First-principles data

1. densified a-SiO2, one NH3 molecule, at one cell's bottleneck, in a ring of 8 Si and 8 O atoms, centred 1.9 Å from the nearest atom of the undisturbed glass, closest contact H to O 1.99 Å, at the transition state: r2SCAN+rVV10 (remark: the glass is a bond-switching model) highest harmonic frequency of the guest (host atoms fixed) 3630 cm-1, rigid-host harmonic frequency ω of guest mode 2 (in descending order of frequency) 3590 cm-1, harmonic wavenumber ν̃ of the 3rd highest guest mode in a rigid glass matrix 3440 cm-1, 4th highest guest harmonic frequency in the frozen-host approximation 1660 cm-1, 5th highest guest harmonic frequency in the frozen-host approximation 1620 cm-1, 6th highest guest harmonic frequency in the frozen-host approximation 1140 cm-1
2. diamond cubic silicon, tin substitutional paired with a silicon self-interstitial, charge +1, spin 1/2, about Cs symmetry: DD-PBE0 on HSE06 geometries (remark: this charge is never the stable one) spin population summed over all Si atoms 0.98 electrons, spin population summed over all Sn atoms 0.01 electrons
3. solid Zn(phen)(acac)2, molecular crystal, space group Pbcn, 4 formula units per primitive cell: rev-vdW-DF2 (remark: this method missed its lab check on differences between like compounds; this functional's sublimation energies depend on the pseudopotentials) electronic sublimation energy (no vibrational corrections) 193.8 kJ/mol, molar enthalpy of sublimation at T = 298 K, taken as the electronic sublimation energy minus 2RT 188.8 kJ/mol, crystal dissociation energy into unrelaxed monomers 210.1 kJ/mol, negative of the intramolecular strain energy in the crystal -16.3 kJ/mol
4. a-Al2O3 with a surface OH coverage of 7.2 per nm², reaction O-H* + Mo(MeCp)(CO)2(NO) → O-Mo(CO)2(NO)* + MeCpH (Mo(MeCp)(CO)2(NO) = dicarbonyl(methylcyclopentadienyl)(nitrosyl)molybdenum) at a full inhibitor layer of acetic acid (bound by AcOH + OH* → C2H3O2* + H2O; 5.4 per nm²), less one molecule per cell,, 1.11 nm² cell, gas at 10 Pa: transition-state theory on HSE06-D3(BJ)//r2SCAN+rVV10 (remark: not checked against measurements; a higher saddle may lie on the way; an unconfirmed saddle; one patch of a glass that a learned potential made; the reference layer relaxed to a lower form; the slab has a lower form; with estimated vibrations) log10(k/s⁻¹) from the adsorbed state at 250 °C -17.2
5. aqueous [WOF2(OH)(H2O)2], distorted octahedral, doublet: ωB97M-V/SMD//B3LYP-D4 with no outer waters W charge in Knizia's intrinsic atomic orbital scheme 1.99 e, mean q_IAO per F ligand -0.60 e, average intrinsic atomic orbital (IAO) charge per coordinated water molecule 0.18 e, net charge of the coordinated OH group in the intrinsic atomic orbital basis -0.48 e, IAO partial charge on the oxo oxygen -0.67 e, IAO charge on the most positive H 0.454 e
6. (10-10) 180° domain wall decorated with a gallium vacancy in wurtzite GaN, the zigzag inversion boundary IDB*, charge -3, one defect per 99 Å² of wall, wall moving held flat: PBEsol on r2SCAN+rVV10 geometries (remark: not checked against measurements; uncorrected for its images' field, which can attract the wall) barrier to the wall stepping through the defect in the more favourable direction 1.986 eV, domain-wall step barrier through the defect, harder direction 2.909 eV, highest overall energy barrier for domain-wall motion past the defect in the easier direction 3.969 eV, overall energy barrier for the domain wall to pass the defect, harder direction 4.018 eV
7. gas-phase reaction SiH3CH3 → SiHCH3 + H2: ωB97M(2)//PBE0-D3(BJ) (remark: not checked against measurements) enthalpy of reaction at 298 K 238.6 kJ/mol
8. the reaction cyclo[C(O)CHCHCHCHCHCHCH]* → cyclo[C(O)CCHCHCHCHCHCH]* + H* on Cu(111): r2SCAN+rVV10//rev-vdW-DF2 (remark: the same calculation in rev-vdW-DF2 missed its lab check) intrinsic activation energy of the surface step, from the adsorbed reactant 1.47 eV
9. cleavage of the B–O bond in the borosilicate glass model cluster BF2-OSi(OH)3 by aqueous H3PO4, 3 further explicit waters, etchant at 1 mol/L, associative path: PBE0-D3(BJ)/SMD//B3LYP-D4 (remark: this method missed its lab check; the change with temperature is unreliable; rough, as its top isn't a saddle) per-bond log10 TST rate (rate in s⁻¹) for 1 M etchant at T = 80 °C 2.3, per-bond log10 TST rate (rate in s⁻¹) for 1 M etchant at T = 160 °C 4.4
10. the reaction Mo((CH3)3CN)(N(CH3)2)* → Mo(N(CH3)2)* + (CH3)3CN* on Mo(111): harmonic transition-state theory on optB88-vdW//rev-vdW-DF2 (remark: the same calculation in rev-vdW-DF2 missed its lab check on barriers) log10 k_fwd (s⁻¹) at 200 °C -0.1, log10 k_fwd (s⁻¹) at 300 °C 2.1, log10 k_fwd (s⁻¹) at 400 °C 3.7, log10 of the reverse reaction rate per site in s⁻¹ at unit coverages and 300 °C 5.9
11. gaseous tris(N,N'-diisopropylformamidinato)yttrium (Y(iPr-fmd)3), Y atom (bonded to 6 N and 3 C), isolated molecule: HSE06 ΔSCF on r2SCAN+rVV10 geometries (remark: its lab check passed, but lacked some of these elements; less sure for a transition metal in a compound) core-level Y 3d5/2 binding-energy shift (relative to Y bonded to 15 C in gaseous YCp3) -0.35 eV
12. an isolated pair of neutral Be and O atoms, lowest electronic state found, head-on collision, by centre-of-mass energy: scalar-relativistic MP2 (remark: not checked against measurements; less sure, as one determinant describes the pair poorly) r_min at 3000 eV 0.0913 angstrom
13. amorphous InGaZnO4 (cooled at 270 K/ps), In atom (with a share of the trapped electrons; neighbours O at 2.07, 2.17 and 2.43 Å; nearest metal Zn at 2.87 Å; 2.94 Å from the defect) at an O vacancy holding one H (charge -1; as H on metal; the missing O was bonded to 1 In, 1 Ga and 2 Zn; nearest metals Ga at 1.9 Å, Zn at 2.4 Å, Zn at 2.5 Å, In at 2.9 Å and Ga at 3.4 Å): r2SCAN (remark: not checked against measurements; a learned potential made the glass; it may ionize in a larger cell; metals trap two of the electrons, and in HSE06 such forms are almost never as stable as charge +1; without the cell's charged background, about 0.2 eV higher per unit of positive charge; with the core hole its sign may differ) initial-state indium 1s core-electron binding energy minus its mean value in the film without defects 0.01 eV, defect-induced initial-state shift in the In 1s binding energy of the same atom 0.00 eV
14. rutile TiO2 with 2 Al_Ti and 1 V_O per 16-f.u. cell, lowest arrangement found, (110) film at +1% biaxial strain, space group Cm, the ideal rutile cell's axes a ≤ b: r2SCAN+rVV10 (remark: this method missed its lab check; the rutile cell can't hold a distortion that may lower it; for one orientation of the dopants; the cell is polar, so this may be a frozen ferroelectric's response; r2SCAN+rVV10 missed a lab check of how strain shifts anatase's soft mode; undoped rutile TiO2 comes out much too soft) soft-mode frequency ωs in the a direction 79 cm-1, ω_soft (E ∥ b) 79 cm-1, frequency of the c-polarised soft phonon 66 cm-1, soft-mode share of the a-axis lattice permittivity 0.24, soft-mode fraction of the ionic dielectric constant along b 0.24, fraction of the c-axis ionic permittivity due to the soft mode 0.57
15. amorphous In-Ga-Zn oxide (In:Ga:Zn = 4:2:3), In atom (bonded to 5 O; 3.70 Å from the defect) at interstitial H (charge +1; as a hydroxyl; nearest metals Zn at 2.3 Å, Zn at 2.6 Å, Zn at 2.7 Å, In at 2.8 Å and In at 2.8 Å): r2SCAN (remark: such values missed their lab check, which had only other elements; a learned potential made the glass) ¹¹⁵In C_Q 126 MHz, quadrupole asymmetry parameter η 0.46
16. amorphous Ga2O3, reaction Ga-O + H2O → Ga-OH + H-O of one molecule with one Ga-O bond, at one 1.82 Å bond picked as typical, with the attacked Ga bonded to 4 O, and the leaving O to 3 Ga at angles of 119° and 133° to the bond: PBE0-D3(BJ) on r2SCAN+rVV10 geometries (remark: a learned potential made the glass) calculated supercell bandgap at the Γ point prior to insertion of the molecule 4.38 eV, calculated cell bandgap at the Γ point with the molecule adjacent, prior to reaction 4.44 eV
17. the gas-phase reaction BMe2(tBu) → BMe2 + tBu: a collision-limit estimate on r2SCAN-D4//PBE0-D3(BJ) (remark: not checked against measurements) log10 of an upper bound on the high-pressure rate constant in s⁻¹ at 200 °C -18.0, log10 of an upper bound on the high-pressure rate constant in s⁻¹ at 300 °C -11.3, log10 of an upper bound on the high-pressure rate constant in s⁻¹ at 400 °C -6.7
18. tantalum disilicide (P6_222, hexagonal), V_Si–F complex: r2SCAN (remark: not checked against measurements) log10 of the vacancy-to-host-atom ratio at which half of the fluorine is trapped at 100 °C -37.9, log10 of the vacancy-to-host-atom ratio at which half of the fluorine is trapped at 400 °C -21.2, log10 of the vacancy-to-host-atom ratio at which half of the fluorine is trapped at 800 °C -13.4
19. bare wurtzite ZnO(10-10), ordered monolayer of the thiol C12H26S (R-SH → RS* + H*, R = dodecyl, H* on a surface anion), 4.47 molecules per nm², 3 per cell: BEEF-vdW on rev-vdW-DF2 geometries (remark: this kind of calculation missed its lab check; such changes were mostly too negative) work function change upon coating (vacuum level shift, no band bending) -0.76 eV
20. hydrogenated amorphous silicon carbon nitride (SiCN:H) with 21 at.% H (model composition Si46N32C26H28), reaction Si-N + HF → Si-F + H-N of one molecule with one Si-N bond, at one 1.73 Å bond picked as typical, with the attacked Si bonded to 2 N and 2 C, and the leaving N to 3 Si at angles of 121° and 122° to the bond: PBE0-D3(BJ) on r2SCAN+rVV10 geometries (remark: the glass is a bond-switching model; this glass's gap and easiest reactions may be those of defects) calculated supercell bandgap at the Γ point prior to insertion of the molecule 4.64 eV, calculated cell bandgap at the Γ point with the molecule adjacent, prior to reaction 4.58 eV
21. gas-phase dissociative electron attachment e⁻ + GaCl2(Me-amd) → GaCl(Me-amd)⁻ + Cl, Me-amd: N,N'-dimethylacetamidinato: r2SCAN-D4//ωB97X-D3(BJ) (remark: not checked against measurements) thermodynamic threshold energy at 0 K 2.73 eV
22. non-crystalline In-Zn oxide of metal composition In:Zn = 2:1, In atom (with a share of the trapped electrons; neighbours O at 2.09, 2.11 and 2.18 Å; nearest metal In at 3.06 Å; 2.81 Å from the defect) at interstitial H (charge -1; as a hydroxyl; nearest metals Zn at 2.5 Å, Zn at 2.6 Å, In at 2.6 Å, In at 2.6 Å and In at 2.8 Å): LAK ΔSCF on r2SCAN geometries (remark: not checked against measurements; a learned potential made the glass; it may ionize in a larger cell; metals trap two of the electrons, and in HSE06 such forms are almost never as stable as charge +1; includes a lasting rearrangement of the glass; without the cell's charged background, about 0.2 eV higher per unit of positive charge) In 3d core-level binding energy shift relative to the In average in the defect-free film -0.16 eV
23. rutile TiO2 with 2 Al_Ti and 1 V_O per 8-f.u. cell, one quasi-random cell, stress-free, space group Cm, the ideal rutile cell's axes a ≤ b, single domain at 0 K and fixed strain: LDA (remark: the same calculation in r2SCAN+rVV10 missed its lab check; undoped rutile TiO2 comes out much too soft) dielectric constant along b between fields of ±1 MV/cm 44.6, change in b-axis polarization from 0 to 1 MV/cm, for the stiffer sign of the field 3.80 μC cm⁻², b-axis energy storage density (ESD) at 1 MV/cm in the stiffer sense 1.87 J/cm³, b-axis polarisation at 1 MV/cm relative to zero field (softer sense) 3.92 μC cm⁻², energy-storage density W at E = 1 MV/cm (E ∥ b, softer polarity) 1.96 J/cm³
24. clean Ir(111) surface, C atom (in C2H5Zn; bonded to 3 H and C) of reacted ZnEt2 (split into C2H5Zn (on Ir) and C2H5 (on Ir)), coverage 0.98 per nm²: RPBE ΔSCF on r2SCAN+rVV10 geometries (remark: not checked against measurements; other products may be lower) ΔEB(C 1s) relative to C bonded to 3 H and C in ZnEt2(g), after adding the adsorbate-free surface's work function Φ -1.16 eV
25. single W adatom on Sn-substituted Ru(0001) (Sn in 1/4 of the top layer): r2SCAN+rVV10 (remark: not checked against measurements; the slab's magnetism may be an artefact; the added element's arrangement is assumed) surface migration energy by the hopping mechanism, easiest direction 1.970 eV, activation barrier for atomic exchange between the adatom and the surface layer 1.985 eV
26. B82-AlZr2, r2SCAN structure: HSE06 + Boltzmann transport with a constant mean free path (remark: the same calculation in r2SCAN missed its lab check; a component's sign depends on the scattering that is assumed) low-field ordinary Hall constant at 295 K for a field applied along the a direction (positive if hole-like) 0.347 ×10⁻¹⁰ m³/C, ordinary part of the weak-field Hall coefficient at 295 K for H//c (RH < 0 if electron-like) 3.69 ×10⁻¹⁰ m³/C, ordinary Hall coefficient R0 in the weak-field limit at 295 K, averaged over directions (negative for electron-like carriers) 1.46 ×10⁻¹⁰ m³/C
27. hydroxylated rutile SnO2(110), with 4.7 terminal OH and 4.7 bridging OH per nm², reaction O-H* + ZnCl2 → O-ZnCl* + HCl (first ligand exchange), 1.29 nm² cell: HSE06-D3(BJ)//r2SCAN+rVV10 (remark: not checked against measurements; sensitive to the slab's thickness) E_ads before reaction (negative = bound) -1.70 eV, reaction energy ΔE, separated reactants → separated products -0.17 eV, reaction energy to the adsorbed product state, referenced to the separated reactants, before desorption -0.68 eV, desorption energy of the gaseous product 0.51 eV
28. amorphous InGaZnO_x (In/Ga/Zn molar ratio 1/3/6), Zn atom (bonded to 4 O; 2.09 Å from the defect) at an O vacancy (charge 0; the missing O was bonded to 1 Ga and 3 Zn; nearest metals Zn at 2.1 Å, Zn at 2.1 Å, Zn at 2.5 Å, Ga at 2.6 Å and Ga at 3.1 Å): r2SCAN (remark: not checked against measurements; a learned potential made the glass; with the core hole its sign may differ) initial-state zinc 1s core-electron binding energy minus its mean value in the film without defects 0.53 eV, defect-induced initial-state shift in the Zn 1s binding energy of the same atom 0.54 eV
29. TiO2:Y,P (rutile, 1 Y_Ti + 1 P_Ti in 8 f.u.), lowest arrangement found, stress-free, space group P1, the ideal rutile cell's axes a ≤ b: r2SCAN+rVV10 (remark: this method missed its lab check; the cell is polar, so this may be a frozen ferroelectric's response; undoped rutile TiO2 comes out much too soft) soft-mode frequency ωs in the a direction 101 cm-1, ω_soft (E ∥ b) 91 cm-1, frequency of the c-polarised soft phonon 193 cm-1, soft-mode share of the a-axis lattice permittivity 0.17, soft-mode fraction of the ionic dielectric constant along b 0.14, fraction of the c-axis ionic permittivity due to the soft mode 0.18
30. cobalt disilicide (Fm-3m, cubic), fluorite-type structure, in tension along [100], other stresses relaxed: PBEsol (remark: past the first instability in r2SCAN) tensile Cauchy stress σ at a strain of 45% 39.8 GPa, tensile Cauchy stress σ at a strain of 47.5% 40.4 GPa, tensile Cauchy stress σ at a strain of 50% 40.8 GPa, tensile Cauchy stress σ at a strain of 52.5% 41.1 GPa, tensile Cauchy stress σ at a strain of 55% 41.2 GPa, tensile Cauchy stress σ at a strain of 57.5% 41.2 GPa
31. hydroxyl-covered monoclinic HfO2(-111) with OH densities of 2.3 nm⁻² (terminal) and 2.3 nm⁻² (bridging), surface O atom (bonded to 3 Hf, and to Hf of the adsorbate; 1.4 Å below the adsorbate-free surface's top heavy atom) beside the adsorbed product of the step O-H* + HfBr4 → O-HfBr3* + HBr, coverage 0.76 per nm²: r2SCAN ΔSCF on r2SCAN+rVV10 geometries (remark: its lab check passed, but had no case like this; the product may have lower forms) O 1s binding energy (referenced to the vacuum level of the adsorbate-free surface, calibrated to one measured line) 535.15 eV, ΔEB(O 1s) relative to the substrate line -0.06 eV, O 1s initial-state shift vs. the substrate line -0.05 eV, final-state (screening) contribution to the O 1s binding energy shift from the substrate line -0.01 eV
32. gaseous [CoBr2]2: ωB97M-V//PBE0-D3(BJ) (remark: spin-contaminated; a ground state's spin is unsure) electronic ground-state spin multiplicity 1